| compound | system | method | remark | result |
|---|---|---|---|---|
| β-Si₃N₄(0001) with 6.0 Si-H and 6.0 NH per nm² | etch step (*N)2(*NH)SiH + HF(g) + H2O(g) → (*N)2SiHF···*NH2 + H2O(g) (HF adding across the Si-N back bond (to *NH), with H2O as the proton's relay), 1.50 nm² cell | HSE06-D3(BJ)//r2SCAN+rVV10 with a CCSD(T) cluster correction | r2SCAN+rVV10 missed its lab check on barriers; a lower path may exist | activation barrier (from the adsorbed state) 1.37 eV; transition-state energy (relative to the separated reactants) 0.51 eV; reverse barrier (from the adsorbed products) 0.69 eV |
| otherwise clean InAs(110) surface | reaction H2(g) + CH3* → H* + CH4(g) (exchange with a surface group; the molecule's H atom bonds to the surface group's C atom, and the rest of the molecule stays on the surface) at a surface In atom, a neighbouring As bears H, 1.57 nm² cell | rev-vdW-DF2//r2SCAN+rVV10 | not checked against measurements | activation barrier (from the adsorbed state) 1.26 eV; transition-state energy (relative to the separated reactants) 1.20 eV; reverse barrier (from the adsorbed products) 1.47 eV; overall barrier (largest rise from any state to a later one, desorption included) 1.26 eV |
| hydroxylated α-cristobalite SiO₂(101) with 4.9 single silanols per nm² | reaction O-AlEt2* + OH → O-AlEt(OH)* + Et (ligand's substitution by a radical; following O-H* + AlEt3 → O-AlEt2* + C2H6; the grafted Al is bonded to one O and one OH of the surface), 1.63 nm² cell | rev-vdW-DF2//r2SCAN+rVV10 | not checked against measurements; the surface has already gained unpaired spins | activation barrier (from the adsorbed state) 0.12 eV |
| F-terminated Ge(100)-(2×1) (one F per dimer atom) | etch step (*Ge)2GeF2 + HCl(g) → (*Ge)GeClF2 + *GeH (HCl breaking the Ge-Ge back bond; once the site has reacted with 1 F2), 1.28 nm² cell | HSE06-D3(BJ)//r2SCAN+rVV10 | r2SCAN+rVV10 missed its lab check on barriers | activation barrier (from the adsorbed state) 1.75 eV; transition-state energy (relative to the separated reactants) 1.46 eV; reverse barrier 1.51 eV; overall barrier (largest rise from any state to a later one) 1.75 eV |
| GaN(0001) with three Cl for every four top Ga atoms | ligand transfer Cl* + Hacac → acac* + HCl, which hands acac to a top Ga atom (originally bonded to 3 N and 2 Cl), 1.05 nm² cell | r2SCAN+rVV10 | this method missed its lab check on barriers; a higher saddle may lie on the way; other bonds change too; the polar slab has an unscreened field | activation barrier (from the adsorbed state) 0.84 eV; transition-state energy (relative to the separated reactants) 0.39 eV; reverse barrier (from the adsorbed products) 0.30 eV |
| chlorinated α-Al2O3(0001), with 5.1 terminal Cl and 5.1 bridging OH per nm² | etch step *AlCl + HCl(g) → *AlCl-Cl + H (on 1 O) (HCl splitting its H-Cl bond), 1.37 nm² cell | RPBE//r2SCAN+rVV10 | not checked against measurements; a lower path may exist | activation barrier (from the adsorbed state) 0.87 eV; transition-state energy (relative to the separated reactants) 1.26 eV; reverse barrier 0.55 eV; overall barrier (largest rise from any state to a later one) 1.26 eV |
| otherwise clean GaAs(001)-c(4×4)β | reaction C(CH3)3* → H* + CH2C(CH3)2(g) (β-hydride elimination; the group's β H atom goes to a surface As atom that is two bonds from its site) at the two atoms of one dimer (As-C(CH3)3 and bare As), the dimer is the middle one of its block, 1.28 nm² cell | rev-vdW-DF2//r2SCAN+rVV10 | not checked against measurements; a higher saddle may lie on the way; the saddle covers only part of the step | activation barrier 1.35 eV |
| clean (100) surface of MgO | ligand transfer O* + GeF4 → O-GeF3* + F*, which hands F to a top Mg atom (originally bonded to 5 O), 1.41 nm² cell | ωB97M-V//r2SCAN+rVV10 | not checked against measurements; a lower path may exist; the saddle may be that of another motion | activation barrier (from the adsorbed state) 2.23 eV; transition-state energy (relative to the separated reactants) -0.11 eV; reverse barrier 0.03 eV |
| otherwise clean Si(111)-2×2 with adatoms | reaction I* + H* → HI(g) (recombinative desorption) at an adatom and the nearest rest atom (Ge-I and Ge-H), 1.54 nm² cell | HSE06-D3(BJ)//r2SCAN+rVV10 | r2SCAN+rVV10 missed its lab check on barriers; no saddle was found | activation barrier 2.08 eV |
| borosilicate glass (BSG) with 4 B atoms per 15 Si atoms (Si₃₀B₈O₇₂ cell) | reaction Si-O + NH3 → Si-NH2 + H-O of one molecule with one Si-O bond, at one 1.61 Å bond picked as typical, with the attacked Si bonded to 4 O, and the leaving O to 2 Si at an angle of 153° to the bond | PBE0-D3(BJ) on r2SCAN+rVV10 geometries | barely checked against measurements; the glass is a bond-switching model; other bonds change too; probably about 0.2 eV too low, to judge by coupled cluster on molecules; includes the molecule's move from another atom, where it may react more easily | activation barrier (from the molecule's lowest state beside the bond) 2.30 eV |
| Si(100)-(2×1):H with one H on each dimer atom | etch step (*Si)SiF3 + HF(g) + NH3(g) → *SiH + NH3(g) + SiF4(g) (HF breaking the last Si-Si back bond, with NH3 as the proton's relay; once the site has reacted with 2 HF), 1.18 nm² cell | ωB97M-V//r2SCAN+rVV10 | r2SCAN+rVV10 missed its lab check on barriers; a higher saddle may lie on the way | activation barrier (from the adsorbed state) 0.64 eV |
| SrTiO₃ glass | reaction Ti-O + NH3 → Ti-NH2 + H-O of one molecule with one Ti-O bond, at one 1.92 Å bond picked as typical, with the attacked Ti bonded to 5 O, and the leaving O to 3 Ti and 2 Sr at angles of 84°, 92°, 102° and 114° to the bond | r2SCAN on r2SCAN+rVV10 geometries | barely checked against measurements; a learned potential made the glass; other bonds change too; probably about 0.2 eV too low, to judge by coupled cluster on molecules; the search is unsure in glasses with a metal; includes the molecule's move from another atom, where it may react more easily; the attacked bond doesn't fully break | activation barrier (from the molecule's lowest state beside the bond) 1.15 eV |